polar o-ZrO2 with 3.12% of the cations replaced by Ba and 1.56% of the O sites left vacant as compensation, (111) film at +3% biaxial strain, one quasi-random Zr31BaO63 cell | r²SCAN+rVV10 | effective coordination number of barium: 7.0 | average bond length of Ba: 2.618 Å | effective coordination number of zirconium: 6.3 | average bond length of Zr: 2.148 Å | effective coordination number of oxygen: 3.2 | average bond length of O: 2.150 Å
polar o-ZrO2 with 6.25% of the cations replaced by Ba and 3.12% of the O sites left vacant as compensation, (001) film at 0% biaxial strain, one quasi-random Zr30Ba2O62 cell | r²SCAN+rVV10 | effective coordination number of barium: 6.8 | average bond length of Ba: 2.612 Å | effective coordination number of zirconium: 6.5 | average bond length of Zr: 2.140 Å | effective coordination number of oxygen: 3.2 | average bond length of O: 2.140 Å
perovskite BaZrO3 with 2 Ca for Ba in 8 formula units, one quasi-random cell, stress-free, space group Pmm2 | r²SCAN+rVV10 (remark: not checked against measurements) | Ba effective coordination number: 10.1 | largest barium shift from the ideal position: 0.12 Å | average Zr bond length: 2.101 Å | shortest Zr bond length: 2.062 Å | Zr effective coordination number: 6 | largest zirconium shift from the ideal position: 0.07 Å
tetragonal P42/nmc HfO2 with Ba substituting 3.12% of the cation sites and charge-compensating vacancies on 1.56% of the O sites, clamped to the polar phase's (001) plane at +1% biaxial strain, in its own lowest orientation, one quasi-random Hf31BaO63 cell | r²SCAN+rVV10 (remark: the tetragonal cell is distorted, and is tetragonal only on average) | effective coordination number of barium: 8.1 | average bond length of Ba: 2.647 Å | effective coordination number of hafnium: 6.4 | average bond length of Hf: 2.134 Å | effective coordination number of oxygen: 3.2 | average bond length of O: 2.138 Å